Simulation summary

compound; functional; remark; nearest-neighbour distance to Ru at the preferred adsorption site [Å]; vertical adatom height in the most favourable adsorption site, referenced to the clean surface's outermost atom [Å]; net atomic charge from Bader analysis at the most stable site [e]; adatom spin moment magnitude (Hirshfeld) at the preferred adsorption site [μB]
single ruthenium adatom on ruthenium (0001) with titanium on a quarter of the top-layer lattice sites; r2SCAN+rVV10; the added element's arrangement is assumed; 2.37; 1.63; -0.18; 0.74